{"formula": "lone Au adatom at a step of Ir(100) whose edge runs along a close-packed row", "xc": "transition-state theory on PBEsol with r²SCAN+rVV10's prefactor", "remark": "the same calculation in r2SCAN+rVV10 missed its lab check on barriers", "k_terrace per path for hopping (T = 25 °C) [s⁻¹]": 27, "k_terrace per path for hopping (T = 100 °C) [s⁻¹]": 4000, "k_terrace per path for hopping (T = 250 °C) [s⁻¹]": 1.2e+06, "k_terrace per path for hopping (T = 400 °C) [s⁻¹]": 2.9e+07}
{"formula": "SiO2", "sg": "P3121", "case": "(10-10) surface plane, α-quartz structure, 17.0 Å slab, a corrugated cut whose sides interlock by 1.15 Å, with O outermost on both sides, reconstructed in a cell of 7.31 × 7.31 Å at 96°", "xc": "r²SCAN", "remark": "the slab may have begun to change phase, so it may depend on the thickness; may depend on the slab's thickness; on a k-mesh that may miss the band edges", "computed slab band gap including surface states [eV]": 6.23}
{"formula": "ScAl7N8", "sg": "Cm", "case": "K replacing Al, ordered alloy, Wyckoff position 2a, coordinated by 4 N at an average distance of 1.91 Å", "xc": "r²SCAN", "remark": "a lower state may be missing", "unpaired-electron count n_unp at a net charge of -1": 1, "unpaired-electron count n_unp at a net charge of -2": 0.0}
{"formula": "monoclinic HfO2", "sg": "P21/c", "case": "Ba on Hf's site next to Ta on Hf's site, charge -1", "xc": "r²SCAN", "remark": "such values missed their lab check", "initial-state O 1s core-level binding energy shift relative to the pristine crystal for an atom 4.1 Å from the defect center [eV]": -0.69, "initial-state O 1s core-level binding energy shift relative to the pristine crystal for an atom 5.8 Å from the defect center [eV]": -0.49}
{"formula": "Ge–H bond of GeH2(SiH3)–H, a SiGe cluster model, cleaved by OH⁻ with N(CH3)4⁺ in water", "case": "3 additional explicit water molecules, 1 M preassociated etchant, direct pathway without adduct formation", "xc": "LC-ωPBE-D3(BJ)/SMD//B3LYP-D4", "remark": "this method missed its lab check; rough, as its top isn't a saddle; ωB97M-V's barriers for Ge and SiGe are far above those from measured etch rates", "overall free-energy barrier ΔG‡ (25 °C, largest climb from the reactants or any earlier minimum) [kJ mol⁻¹]": 119.3, "log10 of the pseudo-first-order Eyring rate constant per bond in s⁻¹ at 25 °C and 1 mol/L preassociated etchant": -8.1}
{"formula": "Ru", "sg": "P63/mmc", "case": "(0001) cleavage with Fe replacing Ru atoms at the fracture plane, Fe areal density 3.95 nm⁻², i.e. 1 per 4 in-plane primitive cells, uncharged cell, interlayer spacing 2.13 Å at the cut", "xc": "PBEsol on rescaled r²SCAN geometries", "remark": "the same calculation in r2SCAN missed its lab check; may be of another magnetic state", "change in relaxed work of separation per Fe atom (bulk-to-surface segregation energy, negative if embrittling) [eV]": -0.20, "change in relaxed work of separation ΔW_sep/W_sep,0 relative to the pure crystal [%]": -2.1}
{"formula": "an O vacancy with added 2 H near the interface of amorphous HfO2 on amorphous SiO2 (model 2)", "case": "1.0 Å into the amorphous HfO2 from interface 1", "xc": "TASK", "remark": "one site in one model; the same calculation in HSE06 missed its lab check", "Fermi level above the amorphous HfO2 VBM at which charge states +2 and 0 have equal formation energy [eV]": 2.59}
{"formula": "SiCl3N(C(CH3)(NCH3))(CH3) on Co/Si-terminated CoSi2(110)", "xc": "detailed balance with unit sticking on optB88-vdW//rev-vdW-DF2", "remark": "the same calculation in rev-vdW-DF2 missed its lab check on binding energies; a lower, chelated state may have been missed", "log10 k_des (s⁻¹) at 200 °C": 10.6, "log10 k_des (s⁻¹) at 300 °C": 12.1, "log10 k_des (s⁻¹) at 400 °C": 13.1}
{"formula": "GaAl7N8", "sg": "Cm", "case": "Sr replacing Ga, ordered alloy", "xc": "DD-RSH-CAM", "remark": "a lower state may be missing; a further charge may be stable; this method missed its lab check", "most positive thermodynamically stable charge state [e]": 2, "lowest stable charge state [e]": -1}
{"formula": "Si0.5Ge0.5(100) slab with one Si-bound OH and one Ge-bound H per dimer, alternating between the two sides of the row", "case": "Si atom (in Cl3Si; bonded to 3 Cl, and to O of the surface) of reacted SiHCl3 (split into Cl3HOSi (with OH from the slab, with no bond to the surface) and H (on Si)), adsorbate coverage of 0.82 per nm²", "xc": "r²SCAN ΔSCF on r²SCAN+rVV10 geometries", "remark": "its lab check passed, but had no case like this; one random arrangement of the alloy; other products may be lower", "Si 2p3/2 binding energy (referenced to the vacuum level of the adsorbate-free surface, calibrated to one measured line) [eV]": 108.19, "ΔEB(Si 2p3/2) relative to the substrate line [eV]": 4.55, "Si 2p3/2 core-level shift excluding final-state screening, relative to the same line of the substrate [eV]": 2.48, "ΔBE_final(Si 2p3/2) vs. substrate peak [eV]": 2.07}
{"formula": "InN (000-1) surface, 2×2, In adatoms, otherwise adsorbate-free", "case": "reaction CH4(g) → CH3* + H* (dissociative adsorption; CH3 goes to the In adatom and H to the N rest atom) at an adatom and the nearest rest atom (bare In and bare N), 1.30 nm² supercell", "xc": "HSE06-D3(BJ)//r²SCAN+rVV10", "remark": "not checked against measurements", "E_ads of the unreacted molecule (negative = bound) [eV]": -0.26, "product energy referenced to the separated reactants [eV]": -2.55}
{"formula": "GaN(10-10) with a 1:1 F:Ga and 1:1 H:N top-layer termination, after HF adsorption of 2.0 nm⁻²", "case": "0.99 nm² supercell", "xc": "RPBE//r²SCAN+rVV10", "vacuum-level shift ΔE_vac from the unmodified surface, with the slab-interior potential as reference [eV]": 0.14}
{"formula": "HfZrO4", "sg": "Pc", "case": "Ti replacing Hf next to Y replacing Hf, polar orthorhombic phase, Hf and Zr in alternate (001) planes, charge 0, spin 1/2, about C1 symmetry, nucleus: Zr with 7 O at 2.03 to 2.25 Å, 3.18 Å from the atom with the most spin", "xc": "HSE", "remark": "hardly checked against measurements for such a metal; a lower, rearranged state exists; the isotropic part lacks core polarization", "axial hyperfine parameter b of ⁹¹Zr (defined by A∥ = a + 2b) [MHz]": -0.31}
{"formula": "wurtzite AlN", "sg": "P63mc", "case": "Si replacing Al next to Ti replacing Al, charge 0, spin 1, about C1 symmetry, nucleus: Si with 4 N at 1.72 to 1.79 Å, part of the defect, 3.17 Å from the atom with the most spin", "xc": "HSE", "Voronoi spin population of the atom [electrons]": 0.013, "spin-up minus spin-down s occupation in the atom's PAW sphere [electrons]": 0.004, "PAW-sphere p spin population of the atom [electrons]": 0.005, "d contribution to the site's PAW-sphere spin magnetisation [electrons]": 0.001}
{"formula": "H-occupied O vacancy in amorphous In-Sn oxide with In:Sn = 5:1", "xc": "HISS", "remark": "a learned potential made the glass; not checked against measurements; leaves out levels buried in the valence band; some of its traps are shallow in r2SCAN, and may ionise in a larger cell", "standard deviation over sites of the occupied Kohn-Sham defect level, charge -1 [eV]": 0.29}
{"formula": "the second intermediate in the aqueous cleavage of the Si-N bond of Si(NH2)F2-NHSiH3 (a cluster model of silicon nitride) by HF with HCl", "case": "3 further explicit waters, etchant at 1 mol/L, its parts already together, associative path; at this point: adduct", "xc": "B3LYP-D4/C-PCM", "Si–N distance to the leaving group [Å]": 1.821}